At the r²SCAN level, the P$_{O}$ defect in amorphous Al$_{0.25}$Hf$_{0.125}$O$_{0.625}$ (averaged over sites, E$_{F}$ = E$_{VBM}$, chemical potentials from black P and the O$_{2}$ molecule) (remark: the same calculation in HSE06 failed its lab check; a learned potential made the glass) shows an E$_{form}$ for charge state +1 of 4.69 eV, an E$_{form}$ for charge state 0 of 7.18 eV and an E$_{form}$ for charge state -1 of 9.39 eV. According to r2SCAN+rVV10, amorphous As$_{20}$S$_{32}$Sb$_{22}$Se$_{26}$ (remark: a learned potential made the glass) has a mass density of 4.292 g/cm3, an elastic modulus of 18.380 GPa, an average coordination number of 2.477, an avg. bond length of 2.473 angstrom and a formation energy per atom of -0.125 eV/atom. At the r2SCAN with HSE06's shift level, amorphous As$_{8}$In$_{20}$Te$_{72}$ (remark: a learned potential made the glass) shows an optical constant n at 1550 nm of 4.398. According to r²SCAN, amorphous Ni52W36N12 (remark: a learned potential made the glass) has a harmonic c$_{V}$ at 500 K of 0.243 kJ/(kg K) and a harmonic c$_{V}$ at 600 K of 0.246 kJ/(kg K).